{"formula": "(101) surface of α-cristobalite SiO2 with a single-silanol density of 4.9 nm⁻²", "case": "C atom (in C4H10Al; bonded to 2 H, C and Al; C-C 1.54 Å, C-Al 1.97 Å) of the adsorbed product of the step O-H* + AlEt3 → O-AlEt2* + C2H6, 0.61 nm⁻² coverage", "xc": "PBEsol ΔSCF on r2SCAN+rVV10 geometries", "remark": "not checked against measurements; the product may have lower forms", "core-level C 1s binding-energy shift (relative to C bonded to 2 H, C and Al in gaseous AlEt3) [eV]": -0.40}